Computed values

HSE run on Na3VSe4 (P-43m) finished: computed E_gap = 2.59 eV
r²SCAN run on PdHg (P213) finished: intensity reflection coefficient at 450 nm = 47 %, intensity reflection coefficient at 550 nm = 51 %, intensity reflection coefficient at 633 nm = 59 %, intensity reflection coefficient at 650 nm = 61 %
r²SCAN+rVV10 run on Rb2PdBr3F (Amm2) finished: V/N = 29.9 A^3/atom
r²SCAN run on NdS2 (P21/c) finished: stiffness matrix element C44 = 56.6 GPa, stiffness matrix element C55 = 36.4 GPa, stiffness matrix element C66 = 37.5 GPa, stiffness matrix element C15 = 0.8 GPa, stiffness matrix element C25 = 4.1 GPa, stiffness matrix element C35 = 8.1 GPa
r²SCAN run on Ag2TiF7 (C2/c) finished: V/N = 12.8 A^3/atom
r²SCAN run on Mg2TlIn (R-3m) finished: density of states at the Fermi level with spin-orbit coupling = 0.35 per eV per atom
r²SCAN+rVV10 run on AuNb2Te4 (C2/m) finished: Fermi-level DOS projected onto Au 5d orbitals (per eV per Au atom) = 0.23, Fermi-level DOS projected onto Nb 4d orbitals (per eV per Nb atom) = 0.96, Fermi-level DOS projected onto Te 5s orbitals (per eV per Te atom) = 0.021, Fermi-level DOS projected onto Te 5p orbitals (per eV per Te atom) = 0.41
r²SCAN run on Zr2TiIr9 (P4/mmm) finished: ρ × λ (worst axis) = 10.8 ×10⁻¹⁶ Ω m²